First-principles data

Crystal, Symmetry, Case, Functional, Result
(0 0 1) scheelite calcium wolframate surface, -, "2 O termination above CaW, from the bulk band edges", r²SCAN, electron affinity χ 3.32 eV
zinc-blende boron monoarsenide, #216, "Zr hopping between interstitial positions, q = 0", r²SCAN, E_mig for 3D diffusion 2.27 eV
(1 1 0) tetragonal SnGa2MgAs4 surface, #121, "half a plane of Ga2As2 termination above MgSnAs2, from the bulk band edges", r2SCAN+rVV10, electron affinity χ 4.11 eV
tetragonal SnGa4Au3La2, #115, "neutral V_Sn, Sn-rich conditions", r²SCAN, defect formation energy without geometry optimisation 1.24 eV
orthorhombic InBiBa2Se5, #36, "La_Ba, Wyck. 4a, frac. coords. 0 0.11 0, most defect-favoring growth limit", r2SCAN+rVV10 with HSE06 band edges, "formation energy (charge +1, Fermi level at VBM) -1.08 eV; formation energy (charge 0, Fermi level at VBM) 0.69 eV"
In5.333Sc0.667WO12, R-3, random alloy, r²SCAN, formation energy from the elements -2.12 eV per atom
(1 0 0) tetragonal MnCuTeO6 surface, #102, 3 O termination above CuMnTe, r²SCAN, μ_loc (topmost Cu atoms) 0.64 μ_B; μ_loc (topmost Mn atoms) 2.35 μ_B
Ni0.75Co0.25O, #225, random-alloy phase, r2SCAN+U, mean atomic volume 9.3 A^3/atom